First-principles data

We ran r²SCAN on CaScS<sub>2</sub> (#166) (remark: metallic, and in good metals electrons carry most of the heat) and found that its electron thermal conductivity k<sub>e</sub> at room temperature (WF law) is 30 W m⁻¹ K⁻¹, its B/G ratio is 1.43, its longitudinal acoustic velocity is 7.13 km s⁻¹, its transverse sound velocity is 4.29 km s⁻¹, its average speed of sound is 4.74 km s⁻¹, its Debye temperature T<sub>D</sub> is 521 K and its lower limit of lattice thermal conductivity is 1.2 W m⁻¹ K⁻¹. We ran r²SCAN on Rh<sub>3</sub>Al (#139) (remark: metallic, and in good metals electrons carry most of the heat) and found that its electron thermal conductivity k<sub>e</sub> at room temperature (WF law) is 20 W m⁻¹ K⁻¹, its B/G ratio is 2.28, its longitudinal acoustic velocity is 6.12 km s⁻¹, its transverse sound velocity is 3.22 km s⁻¹, its average speed of sound is 3.60 km s⁻¹, its Debye temperature T<sub>D</sub> is 448 K and its lower limit of lattice thermal conductivity is 1.2 W m⁻¹ K⁻¹. We ran r²SCAN on Nb<sub>2</sub>VAu<sub>2</sub> (#139) (remark: metallic, and in good metals electrons carry most of the heat) and found that its electron thermal conductivity k<sub>e</sub> at room temperature (WF law) is 16 W m⁻¹ K⁻¹, its B/G ratio is 4.59, its longitudinal acoustic velocity is 4.42 km s⁻¹, its transverse sound velocity is 1.82 km s⁻¹, its average speed of sound is 2.06 km s⁻¹, its Debye temperature T<sub>D</sub> is 239 K and its lower limit of lattice thermal conductivity is 0.68 W m⁻¹ K⁻¹. We ran r²SCAN on D022 NbPd<sub>3</sub> (remark: metallic, and in good metals electrons carry most of the heat) and found that its electron thermal conductivity k<sub>e</sub> at room temperature (WF law) is 56 W m⁻¹ K⁻¹, its B/G ratio is 2.51, its longitudinal acoustic velocity is 5.45 km s⁻¹, its transverse sound velocity is 2.78 km s⁻¹, its average speed of sound is 3.11 km s⁻¹, its Debye temperature T<sub>D</sub> is 374 K and its lower limit of lattice thermal conductivity is 0.99 W m⁻¹ K⁻¹. We ran r²SCAN on Y<sub>3</sub>Si<sub>5</sub> (#43) (remark: metallic, and in good metals electrons carry most of the heat) and found that its electron thermal conductivity k<sub>e</sub> at room temperature (WF law) is 9.6 W m⁻¹ K⁻¹, its B/G ratio is 1.43, its longitudinal acoustic velocity is 6.34 km s⁻¹, its transverse sound velocity is 3.81 km s⁻¹, its average speed of sound is 4.22 km s⁻¹, its Debye temperature T<sub>D</sub> is 461 K and its lower limit of lattice thermal conductivity is 1.0 W m⁻¹ K⁻¹. When YNi<sub>2</sub>GeP (#107) is calculated with r²SCAN (remark: metallic, and in good metals electrons carry most of the heat), the electron thermal conductivity k<sub>e</sub> at room temperature (WF law) is 44 W m⁻¹ K⁻¹, the B/G ratio is 1.90, the longitudinal acoustic velocity is 5.90 km s⁻¹, the transverse sound velocity is 3.28 km s⁻¹, the average speed of sound is 3.65 km s⁻¹, the Debye temperature T<sub>D</sub> is 442 K and the lower limit of lattice thermal conductivity is 1.1 W m⁻¹ K⁻¹. When Ba<sub>2</sub>Au<sub>3</sub>Si (#25) is calculated with r²SCAN (remark: metallic, and in good metals electrons carry most of the heat), the κ<sub>e</sub> at room temperature (Wiedemann–Franz, PBEsol) is 12 W m⁻¹ K⁻¹, the B/G ratio is 2.63, the longitudinal acoustic velocity is 3.01 km s⁻¹, the transverse sound velocity is 1.52 km s⁻¹, the average speed of sound is 1.70 km s⁻¹, the Debye temperature T<sub>D</sub> is 167 K and the lower limit of lattice thermal conductivity is 0.37 W m⁻¹ K⁻¹. We ran r²SCAN on LaMg<sub>2</sub>Ni (#63) (remark: metallic, and in good metals electrons carry most of the heat) and found that its electron thermal conductivity k<sub>e</sub> at room temperature (WF law) is 13 W m⁻¹ K⁻¹, its B/G ratio is 3.03, its longitudinal acoustic velocity is 4.10 km s⁻¹, its transverse sound velocity is 1.96 km s⁻¹, its average speed of sound is 2.21 km s⁻¹, its Debye temperature T<sub>D</sub> is 233 K and its lower limit of lattice thermal conductivity is 0.56 W m⁻¹ K⁻¹.